Computed values

RuO4 on Si(100)-(2×1) with each dimer atom capped by a single Cl, coverage 0.85 per nm², reacted: split into Ru (on Si) and 4 × O (on Si), 4 Ru-O bonds opened / r2SCAN+rVV10 (remark: not checked against measurements; other products may be lower) / reactive adsorption energy from the gas (negative if exothermic) -7.26 eV
1,3-dimethylimidazol-2-ylidene adsorbed on α-cristobalite SiO2(101) with 4.9 single silanols per nm², coverage 0.61 per nm², reacted: C5H9N2 (with H from the surface, unbound) / r2SCAN+rVV10 (remark: this method missed its lab check) / reactive adsorption energy from the gas (negative if exothermic) -1.76 eV